{"formula": "O vacancy close to the GaN(1-100)/SiO2 interface", "case": "4.3 Å deep in the a-SiO2 layer measured from interface 2, bonded to 2 Si", "xc": "DFT-HSE06", "remark": "one site in one model; not converged with the cell's size; this method missed its lab check", "transition level above valence band of GaN (+2/0) [eV]": 2.31, "transition level below conduction band of GaN (+2/0) [eV]": 0.90, "transition level above valence band of amorphous SiO2 (+2/0) [eV]": 3.44, "transition level below conduction band of amorphous SiO2 (+2/0) [eV]": 4.03}
{"formula": "N vacancy with added F near the interface of Al2O3 on GaN(0001)", "case": "interface 1 (Al2O3 on Ga-polar GaN(0001)), 1.5 Å into the GaN", "xc": "DFT-r2SCAN", "remark": "one site in one model; a metastable level in HSE06; the same calculation in HSE06 missed its lab check", "transition level above valence band of GaN (+2/+1) [eV]": 1.98, "transition level above valence band of GaN (+1/0) [eV]": 1.25}
{"formula": "N vacancy in the near-interface region of Si3N4 on polar-face GaN", "case": "GaN (0001) Ga-face against Si3N4, interface 1, 3.9 Å into GaN, site bonded to 4 Ga", "xc": "TASK", "remark": "one site in one model; a metastable level in HSE06; the same calculation in HSE06 missed its lab check", "transition level above valence band of GaN (+3/+2) [eV]": 0.04}
{"formula": "near-interface interstitial H atom in the pseudomorphic Al0.25Ga0.75N-on-GaN(0001) stack", "case": "2.7 Å from interface 1 on the GaN side, Ga-polar GaN(0001)/Al0.25Ga0.75N, bound to 1 N in the +1 charge state and 3 Ga in the -1 state", "xc": "TASK", "remark": "one site in one model; one charge is only metastable; its depth differs with its charge; the same calculation in HSE06 missed its lab check", "transition level above valence band of GaN (+1/0) [eV]": 3.41}